* ZrMo2O8 (zirconium(IV) molybdate) [Pmn21], (001) biaxial strain, ε = -1.6%: GGA-PBEsol mean electronic relative permittivity 3.800, long-wavelength refractive index (mean over directions) 1.949
* LaYMo2N6 [Amm2], (010) biaxial strain, ε = -0.75%: GGA-PBEsol (remark: doubtful) mean electronic relative permittivity 9.955, long-wavelength refractive index (mean over directions) 3.155
* coesite (silicon(IV) oxide) [C2/c], +2.4% biaxial strain in (100), no Poisson relaxation: r2SCAN+D3(BJ) mean electronic relative permittivity 2.503, long-wavelength refractive index (mean over directions) 1.582 [expt.: unstrained SiO2 (amorphous): electronic permittivity = 2.1; unstrained SiO2 (coesite, C2/c): refractive index = 1.59 (at 589 nm, mean index)]
* MgCd4Te2S3 [Cm]: r2SCAN+D3(BJ) (remark: doubtful) mean electronic relative permittivity 5.897, long-wavelength refractive index (mean over directions) 2.428
* Cu2Al2Se3S [Pm]: GGA-PBEsol mean electronic relative permittivity 5.585, long-wavelength refractive index (mean over directions) 2.363
* Ca2Mg2AsS2Cl [Imm2]: DFT-LDA mean electronic relative permittivity 6.222, long-wavelength refractive index (mean over directions) 2.494
* FrRb2Ag3Bi2 [R-3m]: GGA-PBEsol (remark: doubtful) mean electronic relative permittivity 9.607, long-wavelength refractive index (mean over directions) 3.099
* NaCN [Pnma]: r2SCAN+D4 mean electronic relative permittivity 1.661, long-wavelength refractive index (mean over directions) 1.289 [expt.: NaCN (B1, Fm-3m): refractive index = 1.452 (at 589 nm)]
* MgHgTe2 [I-42d], at 3 gigapascals: GGA-PBEsol (remark: doubtful) mean electronic relative permittivity 8.667, long-wavelength refractive index (mean over directions) 2.944
* K2ThSnSe3S [Pm]: GGA-PBEsol mean electronic relative permittivity 6.703, long-wavelength refractive index (mean over directions) 2.589
* Ga4Se5S [Cm]: GGA-PBEsol (remark: doubtful) mean electronic relative permittivity 6.690, long-wavelength refractive index (mean over directions) 2.587
* K2NaLiTe2 [P-4m2]: r²SCAN mean electronic relative permittivity 3.968, long-wavelength refractive index (mean over directions) 1.992, birefringence (extraordinary less ordinary index) -0.033